Computed values

Task: estimate the DFT (r2SCAN) result for an In atom (with a share of the trapped electrons; neighbours O at 2.09, 2.13 and 2.36 Å; nearest metal In at 2.74 Å; 2.5 Å from the defect) at an O vacancy holding one H (charge -1; as H on metal; the missing O was bonded to 2 In and 2 Zn; nearest metals Zn at 1.9 Å, In at 2.0 Å, In at 2.5 Å, Zn at 2.8 Å and In at 3.5 Å) in amorphous InGaZnO4 quenched at 270 K/ps (remark: a learned potential made the glass; metals trap two of the electrons, and in HSE06 such forms are almost never as stable as charge +1; includes a lasting rearrangement of the glass).
Answer: change in s-orbital occupation in the atomic sphere relative to the same atom in the defect-free structure 0.23

Q: What does DFT (r2SCAN) give for a Zn atom (with a share of the trapped electrons; neighbours O at 1.99, 2.00 and 2.07 Å; nearest metal Zn at 2.50 Å; 1.88 Å from the defect) at an O vacancy (charge 0; the missing O was bonded to 1 Ga and 3 Zn; nearest metals Zn at 1.5 Å, Zn at 1.6 Å, Zn at 1.9 Å, Ga at 2.6 Å and Zn at 3.1 Å) in a-In–Ga–Zn–O with cation ratio In:Ga:Zn = 1:3:6 (remark: a learned potential made the glass; includes a lasting rearrangement of the glass)?
A: The change in s-orbital occupation in the atomic sphere relative to the same atom in the defect-free structure is 0.08.

Task: estimate the DFT (r2SCAN) result for a Ga atom (with a share of the trapped electrons; neighbours O at 1.93, 1.95 and 1.99 Å; nearest metal Zn at 2.51 Å; 1.77 Å from the defect) at an O vacancy holding one H (charge -1; as H on metal; the missing O was bonded to 1 In, 2 Ga and 1 Zn; nearest metals Zn at 1.5 Å, Ga at 1.8 Å, Ga at 2.1 Å, Zn at 2.6 Å and In at 3.6 Å) in a-In–Ga–Zn–O with cation ratio In:Ga:Zn = 2:3:1 (remark: a learned potential made the glass; metals trap two of the electrons, and in HSE06 such forms are almost never as stable as charge +1).
Answer: change in s-orbital occupation in the atomic sphere relative to the same atom in the defect-free structure 0.21

Q: What does DFT (r2SCAN) give for a Ga atom (with a share of the trapped electrons; neighbours O at 1.91, 1.91 and 2.02 Å; nearest metal In at 2.86 Å; 1.4 Å from the defect) at an O vacancy (charge 0; the missing O was bonded to 1 In, 1 Ga and 1 Zn; nearest metals Ga at 1.4 Å, In at 1.8 Å, Zn at 2.4 Å, Zn at 3.2 Å and Zn at 3.3 Å) in a-In–Ga–Zn–O with cation ratio In:Ga:Zn = 1:1:2 (remark: a learned potential made the glass)?
A: The change in s-orbital occupation in the atomic sphere relative to the same atom in the defect-free structure is 0.10.

Q: What does DFT (r2SCAN) give for a Ga atom (with a share of the trapped electrons; neighbours O at 1.88, 1.97 and 1.99 Å; nearest metal Ga at 2.67 Å; 1.55 Å from the defect) at an O vacancy (charge 0; the missing O was bonded to 3 Ga; nearest metals Ga at 1.5 Å, Ga at 1.6 Å, Ga at 2.2 Å, Ga at 3.4 Å and Ga at 3.5 Å) in amorphous Ga2O3 (a-Ga2O3) (remark: a learned potential made the glass)?
A: The change in s-orbital occupation in the atomic sphere relative to the same atom in the defect-free structure is 0.14.

Q: What does DFT (r2SCAN) give for an In atom (with a share of the trapped electrons; neighbours O at 2.11, 2.20, 2.23, 2.37 and 2.41 Å; nearest metal Ga at 2.87 Å; 1.83 Å from the defect) at an O vacancy (charge 0; the missing O was bonded to 1 In, 1 Ga and 1 Zn; nearest metals Ga at 1.4 Å, In at 1.8 Å, Zn at 2.0 Å, In at 3.6 Å and In at 3.8 Å) in a-In–Ga–Zn–O with cation ratio In:Ga:Zn = 2:1:1 (remark: a learned potential made the glass)?
A: The change in s-orbital occupation in the atomic sphere relative to the same atom in the defect-free structure is 0.06.

Task: estimate the DFT (r2SCAN) result for a Zn atom (with a share of the trapped electrons; neighbours O at 1.90, 1.94 and 1.99 Å; nearest metal In at 2.66 Å; 2.36 Å from the defect) at interstitial H (charge -1; as a hydroxyl; nearest metals Zn at 2.4 Å, Zn at 2.4 Å, In at 2.5 Å, In at 2.6 Å and Zn at 3.4 Å) in amorphous indium zinc oxide with an atomic In:Zn ratio of 1:3 (remark: a learned potential made the glass; it may ionize in a larger cell; metals trap two of the electrons, and in HSE06 such forms are almost never as stable as charge +1).
Answer: change in s-orbital occupation in the atomic sphere relative to the same atom in the defect-free structure 0.07

Q: What does DFT (r2SCAN) give for a Zn atom (with a share of the trapped electrons; neighbours O at 2.01, 2.14 and 2.16 Å; nearest metal In at 2.66 Å; 2.72 Å from the defect) at interstitial H (charge -1; as a hydroxyl; nearest metals Zn at 2.5 Å, In at 2.6 Å, Ga at 2.6 Å, Zn at 2.6 Å and Zn at 2.7 Å) in a-In–Ga–Zn–O with cation ratio In:Ga:Zn = 2:1:2 (remark: a learned potential made the glass; it may ionize in a larger cell; metals trap two of the electrons, and in HSE06 such forms are almost never as stable as charge +1)?
A: The change in s-orbital occupation in the atomic sphere relative to the same atom in the defect-free structure is 0.09.

Q: What does DFT (r2SCAN) give for an In atom (with a share of the trapped electrons; neighbours O at 2.11, 2.20, 2.27 and 2.41 Å; nearest metal In at 2.93 Å; 3.32 Å from the defect) at interstitial H (charge -1; as a hydroxyl; nearest metals Ga at 2.5 Å, In at 2.6 Å, Ga at 2.8 Å, In at 3.2 Å and In at 3.3 Å) in amorphous indium gallium oxide with an atomic In:Ga ratio of 1:1 (remark: a learned potential made the glass; metals trap two of the electrons, and in HSE06 such forms are almost never as stable as charge +1)?
A: The change in s-orbital occupation in the atomic sphere relative to the same atom in the defect-free structure is 0.09.

Task: estimate the DFT (r2SCAN) result for a Ga atom (with a share of the trapped electrons; neighbours O at 1.85, 1.88 and 1.93 Å; nearest metal Ga at 2.64 Å; 1.61 Å from the defect) at an O vacancy (charge 0; the missing O was bonded to 3 Ga; nearest metals Ga at 1.4 Å, Ga at 1.6 Å, Ga at 2.3 Å, Zn at 3.2 Å and Ga at 3.3 Å) in amorphous gallium zinc oxide with an atomic Ga:Zn ratio of 2:1 (remark: a learned potential made the glass).
Answer: change in s-orbital occupation in the atomic sphere relative to the same atom in the defect-free structure 0.05

Task: estimate the DFT (r2SCAN) result for a Ga atom (with a share of the trapped electrons; neighbours O at 1.90, 1.94 and 1.98 Å; nearest metal In at 2.64 Å; 3.4 Å from the defect) at interstitial H (charge -1; as a hydroxyl; nearest metals Zn at 2.3 Å, Ga at 2.4 Å, Ga at 2.4 Å, In at 2.8 Å and In at 2.9 Å) in amorphous In-Ga-Zn oxide (In:Ga:Zn = 2:2:1) (remark: a learned potential made the glass; it may ionize in a larger cell; metals trap two of the electrons, and in HSE06 such forms are almost never as stable as charge +1).
Answer: change in s-orbital occupation in the atomic sphere relative to the same atom in the defect-free structure 0.13